DFT results

## monoclinic Nb2Pd3Ni3Li4O16 (space group C2/m, no. 12)
r2SCAN+U results
mean atomic volume: 10.5 Å³ per atom

## tetragonal CdCuO2 (space group P4/mmm, no. 123)
r2SCAN+U results
bulk elastic modulus: 154 GPa

## monoclinic Bi2InCdRb(201) slab (space group P2/m, no. 10)
r2SCAN+rVV10 results
electron work function: 3.52 eV

## antifluorite K2O (space group Fm-3m)
HSE06 hybrid DFT results
theoretical direct band gap: 3.66 eV

## Ti2Ni3Bi3 (space group P3112)
r2SCAN+rVV10 results
theoretical VBM–CBM gap: 0.00 eV

## NiRh2Sb3 (space group P21/m), no spin
r2SCAN+rVV10 results
mass per unit volume: 9.68 g cm⁻³
atomisation energy per atom: 4.58 eV atom⁻¹
DOS at the Fermi level: 0.455 per eV per atom

## monoclinic Sn2AuNb (space group P2_1/m, no. 11)
r2SCAN meta-GGA results
magnetization M: 0.00 μB per atom

## Hf3Zn11 (space group Immm)
r2SCAN meta-GGA results
elastic shear modulus: 58 GPa
modulus of elasticity in tension: 150 GPa

## monoclinic IrNiCl5 (space group C2/m, no. 12)
r2SCAN+U+rVV10 results
maximum local magnetic moment: 1.67 μ_B
μ_0M_s: 0.00 T
energy gain of the FM state over the most stable alternative spin configuration: -1 meV per magnetic atom

## monoclinic ordered Cd0.2Zn0.8O (space group P2_1, no. 4)
r2SCAN meta-GGA results
mean atomic volume: 12.6 Å³ per atom

## tetragonal Mn2Nb(103) slab (space group I4/mmm, no. 139)
r2SCAN+rVV10 results
electron work function: 4.52 eV

## hexagonal Sc2BiF3 (space group P6_3/mmc, no. 194)
r2SCAN+rVV10 results
magnetization M: 0.00 μB per atom